Calculations on SF4 adsorbed on Si(111), with one H on each top Si atom (coverage 0.87 per nm², intact) with r²SCAN+rVV10 yield a shortest nonbonded distance from adsorbate S to surface H of 2.78 Å and a largest change in S-F bond length on adsorption of 0.010 Å.

Calculations on PhSH adsorbed on Si0.5Ge0.5(100)-(2×1), with one H on each dimer atom (coverage 0.82 × 10¹⁴ cm⁻², molecular state) with r²SCAN+rVV10 (remark: one random arrangement of the alloy) yield a shortest nonbonded distance from adsorbate S to surface H of 2.85 Å.

Calculations on BuSH adsorbed on amorphous SiO2 with 2.1 OSiMe3 and 2.1 OH per nm² (coverage 0.69 × 10¹⁴ cm⁻², molecular state) with r²SCAN+rVV10 (remark: one small patch, and a learned potential made the glass; the surface is metastable, as it has a lower form) yield a shortest nonbonded distance from adsorbate S to surface H of 2.71 Å.

With r²SCAN+rVV10, we obtain for H2S adsorbed on β-Si3N4(0001) with 6.0 Si-H and 6.0 NH per nm² (coverage 0.67 per nm², intact) a shortest nonbonded distance from adsorbate S to surface H of 2.74 Å and a largest change in S-H bond length on adsorption of 0.001 Å.